First-principles data

hexagonal Al$_9$Fe$_2$La (P6/mmm, hexagonal) was studied in DFT (r2SCAN), where its V$_{zz}$ at the La nucleus equals -5.14 ×10²¹ V/m², its η of the EFG at La equals 0.00, its La quadrupolar coupling constant C$_Q$ (absolute value) equals 25.6 MHz, its highest nuclear quadrupole resonance frequency of lanthanum equals 5.49 MHz, its V$_{zz}$ at the Fe nucleus equals 0.72 ×10²¹ V/m² and its η of the EFG at Fe equals 0.00. rhombohedral Ga$_4$MgSc$_2$Y (R-3m, rhombohedral) was studied in DFT (r2SCAN), where its V$_{zz}$ at the Mg nucleus equals 0.47 ×10²¹ V/m², its η of the EFG at Mg equals 0.00, its Mg quadrupolar coupling constant C$_Q$ (absolute value) equals 2.25 MHz and its highest nuclear quadrupole resonance frequency of magnesium equals 0.675 MHz. monoclinic AgAl$_3$Y$_3$ (C2/m, monoclinic) was studied in DFT (r2SCAN), where its V$_{zz}$ at the Ag nucleus equals 5.88 ×10²¹ V/m² and its η of the EFG at Ag equals 0.45. orthorhombic Au$_2$S$_3$Si (Cmc2$_1$, orthorhombic) was studied in r2SCAN+rVV10, where its V$_{zz}$ at the Si nucleus equals 1.53 ×10²¹ V/m² and its η of the EFG at Si equals 0.69. trigonal CNTi$_6$ (P-31c, trigonal) was studied in DFT (r2SCAN), where its V$_{zz}$ at the N nucleus equals -0.20 ×10²¹ V/m², its η of the EFG at N equals 0.00, its N quadrupolar coupling constant C$_Q$ (absolute value) equals 0.100 MHz and its highest nuclear quadrupole resonance frequency of nitrogen equals 0.075 MHz. monoclinic Au$_8$In$_3$Sn (Cm, monoclinic) was studied in DFT (r2SCAN), where its V$_{zz}$ at the Sn nucleus equals 4.55 ×10²¹ V/m² and its η of the EFG at Sn equals 0.61. Within r2SCAN+U, rhombohedral Ni$_2$O$_6$PdTi (R3, rhombohedral) is found to have a V$_{zz}$ at the Ti nucleus of 1.02 ×10²¹ V/m², a η of the EFG at Ti of 0.00, a Ti quadrupolar coupling constant C$_Q$ (absolute value) of 6.06 MHz and a highest nuclear quadrupole resonance frequency of titanium of 1.30 MHz. rhombohedral Cr$_3$Mn$_4$Se$_8$ (R-3m, rhombohedral) was studied in DFT (r2SCAN), where its V$_{zz}$ at the Cr nucleus equals -1.44 ×10²¹ V/m², its η of the EFG at Cr equals 0.05, its Cr quadrupolar coupling constant C$_Q$ (absolute value) equals 5.22 MHz and its highest nuclear quadrupole resonance frequency of chromium equals 2.61 MHz. Within DFT (r2SCAN), monoclinic Al$_3$Cu$_7$La$_2$ (P2/m, monoclinic) is found to have a V$_{zz}$ at the La nucleus of 3.82 ×10²¹ V/m², a η of the EFG at La of 0.28, a La quadrupolar coupling constant C$_Q$ (absolute value) of 19.0 MHz and a highest nuclear quadrupole resonance frequency of lanthanum of 4.05 MHz. Within DFT (r2SCAN), Bi2Cu2O2TeS (P4mm) is found to have a V$_{zz}$ at the Cu nucleus of 2.75 ×10²¹ V/m², a η of the EFG at Cu of 0.61, a Cu quadrupolar coupling constant C$_Q$ (absolute value) of 14.6 MHz, a highest nuclear quadrupole resonance frequency of copper of 7.75 MHz, a V$_{zz}$ at the O nucleus of 1.55 ×10²¹ V/m² and a η of the EFG at O of 0.31. BaSrLa2Se4 (P2/m) was studied in r2SCAN+rVV10, where its V$_{zz}$ at the Ba nucleus equals -2.17 ×10²¹ V/m², its η of the EFG at Ba equals 0.73, its Ba quadrupolar coupling constant C$_Q$ (absolute value) equals 12.4 MHz, its highest nuclear quadrupole resonance frequency of barium equals 6.73 MHz, its V$_{zz}$ at the Sr nucleus equals -1.03 ×10²¹ V/m² and its η of the EFG at Sr equals 0.49. Within DFT (r2SCAN), orthorhombic AgZn$_3$ (Pmmn, orthorhombic) is found to have a V$_{zz}$ at the Ag nucleus of -1.06 ×10²¹ V/m² and a η of the EFG at Ag of 0.20. tetragonal Ag$_5$Ga$_3$Sr$_2$ (P-4m2, tetragonal) was studied in DFT (r2SCAN), where its V$_{zz}$ at the Sr nucleus equals -1.58 ×10²¹ V/m², its η of the EFG at Sr equals 0.72, its Sr quadrupolar coupling constant C$_Q$ (absolute value) equals 11.6 MHz and its highest nuclear quadrupole resonance frequency of strontium equals 1.86 MHz. Within r2SCAN+rVV10, monoclinic Np$_2$Rb$_2$Se$_6$Sn (C2/m, monoclinic) is found to have a V$_{zz}$ at the Rb nucleus of -3.89 ×10²¹ V/m², a η of the EFG at Rb of 0.41, a Rb quadrupolar coupling constant C$_Q$ (absolute value) of 12.6 MHz, a highest nuclear quadrupole resonance frequency of rubidium of 6.45 MHz, a V$_{zz}$ at the Sn nucleus of -1.75 ×10²¹ V/m² and a η of the EFG at Sn of 0.37. tetragonal F$_2$HgI$_2$Rb$_2$ (I4/mmm, tetragonal) was studied in r2SCAN+rVV10, where its V$_{zz}$ at the Rb nucleus equals 3.94 ×10²¹ V/m², its η of the EFG at Rb equals 0.00, its Rb quadrupolar coupling constant C$_Q$ (absolute value) equals 12.7 MHz, its highest nuclear quadrupole resonance frequency of rubidium equals 6.37 MHz, its V$_{zz}$ at the I nucleus equals 50.4 ×10²¹ V/m² and its η of the EFG at I equals 0.00. Within DFT (r2SCAN), Cu2CoGeSe4 (I-42m) is found to have a V$_{zz}$ at the Cu nucleus of -1.30 ×10²¹ V/m², a η of the EFG at Cu of 0.05, a Cu quadrupolar coupling constant C$_Q$ (absolute value) of 6.94 MHz, a highest nuclear quadrupole resonance frequency of copper of 3.47 MHz, a V$_{zz}$ at the Co nucleus of 3.19 ×10²¹ V/m² and a η of the EFG at Co of 0.02. rhombohedral Ag$_4$F$_8$In (R-3m, rhombohedral) was studied in DFT (r2SCAN), where its V$_{zz}$ at the In nucleus equals -1.62 ×10²¹ V/m², its η of the EFG at In equals 0.00, its In quadrupolar coupling constant C$_Q$ (absolute value) equals 30.2 MHz and its highest nuclear quadrupole resonance frequency of indium equals 5.04 MHz. Within r2SCAN+rVV10, Cs2LiPaSe4 (P2/m) is found to have a V$_{zz}$ at the Li nucleus of 0.022 ×10²¹ V/m², a η of the EFG at Li of 0.51, a Li quadrupolar coupling constant C$_Q$ (absolute value) of 0.021 MHz, a highest nuclear quadrupole resonance frequency of lithium of 0.011 MHz, a V$_{zz}$ at the Pa nucleus of -24.7 ×10²¹ V/m² and a η of the EFG at Pa of 0.99. orthorhombic Ca$_2$F$_{11}$Pa (Ibam, orthorhombic) was studied in DFT (r2SCAN), where its V$_{zz}$ at the Ca nucleus equals 3.96 ×10²¹ V/m², its η of the EFG at Ca equals 0.34, its Ca quadrupolar coupling constant C$_Q$ (absolute value) equals 3.91 MHz, its highest nuclear quadrupole resonance frequency of calcium equals 0.828 MHz, its V$_{zz}$ at the Pa nucleus equals 32.2 ×10²¹ V/m² and its η of the EFG at Pa equals 0.24. tetragonal Ga$_2$YZn$_6$ (P4/mmm, tetragonal) was studied in DFT (r2SCAN), where its V$_{zz}$ at the Y nucleus equals 4.21 ×10²¹ V/m², its η of the EFG at Y equals 0.00, its V$_{zz}$ at the Ga nucleus equals 2.92 ×10²¹ V/m², its η of the EFG at Ga equals 0.00, its Ga quadrupolar coupling constant C$_Q$ (absolute value) equals 12.1 MHz and its highest nuclear quadrupole resonance frequency of gallium equals 6.03 MHz. Within DFT (r2SCAN), monoclinic AlBH$_5$NO$_9$P$_2$ (P2$_1$/c, monoclinic) is found to have a V$_{zz}$ at the N nucleus of -0.92 ×10²¹ V/m², a η of the EFG at N of 0.48, a N quadrupolar coupling constant C$_Q$ (absolute value) of 0.454 MHz, a highest nuclear quadrupole resonance frequency of nitrogen of 0.395 MHz, a V$_{zz}$ at the Al nucleus of -0.68 ×10²¹ V/m² and a η of the EFG at Al of 0.34. Within r2SCAN+rVV10, rhombohedral Cl$_6$KNa$_2$Tl (R3, rhombohedral) is found to have a V$_{zz}$ at the K nucleus of 0.94 ×10²¹ V/m², a η of the EFG at K of 0.00, a K quadrupolar coupling constant C$_Q$ (absolute value) of 1.38 MHz, a highest nuclear quadrupole resonance frequency of potassium of 0.689 MHz, a V$_{zz}$ at the Tl nucleus of -0.92 ×10²¹ V/m² and a η of the EFG at Tl of 0.00. cubic Au$_6$ClInO$_8$ (Fm-3m, cubic) was studied in DFT (r2SCAN), where its V$_{zz}$ at the In nucleus equals 0.00 ×10²¹ V/m², its V$_{zz}$ at the O nucleus equals -9.19 ×10²¹ V/m², its η of the EFG at O equals 0.00, its O quadrupolar coupling constant C$_Q$ (absolute value) equals 5.69 MHz, its highest nuclear quadrupole resonance frequency of oxygen equals 1.71 MHz and its V$_{zz}$ at the Cl nucleus equals 0.00 ×10²¹ V/m². La2Rh6GeB (Pmmn) was studied in DFT (r2SCAN), where its V$_{zz}$ at the La nucleus equals -3.94 ×10²¹ V/m², its η of the EFG at La equals 0.86, its La quadrupolar coupling constant C$_Q$ (absolute value) equals 19.6 MHz, its highest nuclear quadrupole resonance frequency of lanthanum equals 3.87 MHz, its V$_{zz}$ at the Ge nucleus equals 2.23 ×10²¹ V/m² and its η of the EFG at Ge equals 0.22.